Computed values

pristine NiSi(010) in the Pnma setting with b as the smallest lattice parameter, surface Ni atom (bonded to 6 Si, and to Hf of the adsorbate; 1.4 Å below the adsorbate-free surface's top heavy atom; one of 2 alike) beside intact adsorbed HfI4, 0.89 nm⁻² coverage
functional: r2SCAN on r2SCAN+rVV10 geometries
remark: the thin slab distorts; the surface is metastable, as it has a lower form; partly dissociated, with a bond stretched by over 18%; at best metastable, as a reacted form is lower
Bader effective charge of nickel in the ground state: -0.45 e
Bader charge on core-ionised Ni, counting the hole's positive charge: -0.06 e

an extra Ni atom in amorphous SiO2 of ordinary density, built by bond switching, charge +1, mean over cells
functional: r2SCAN meta-GGA
remark: the glass is a bond-switching model
QTAIM charge of Ni at the transition state of migration: 0.76 e
net spin moment at the migration saddle point: 1 μ_B
first-neighbor distance of Ni at the saddle point for migration: 1.98 angstrom
transition-state strain energy of the glass matrix for migration: 0.64 eV

an extra Ni atom in amorphous Nb2O5, charge 0, mean over cells' lowest sites
functional: r2SCAN meta-GGA
remark: a learned potential made the glass; charge or spin leaves the guest in some cells; an electronic state is unsure
Bader partial charge of nickel: 0.73 e
total magnetic moment: 0.0 μ_B

clean Ni(111), surface Ni atom (bonded to 9 Ni, and to Cl of the adsorbate; level with the adsorbate-free surface's top heavy atom; one of 3 alike) beside the adsorbed product of the step MoO2Cl2 → MoO2Cl* + Cl*, 1.20 nm⁻² coverage
functional: r2SCAN on r2SCAN+rVV10 geometries
remark: the product may have lower forms
Bader effective charge of nickel in the ground state: 0.12 e
Bader charge on core-ionised Ni, counting the hole's positive charge: 0.25 e
Ni local magnetic moment (spin part, ground state): 0.75 μ_B
m_spin at the Ni site (core hole present): -0.04 μ_B
max–min spread in initial-state Ni 2p3/2 chemical shifts among like atoms: 0.10 eV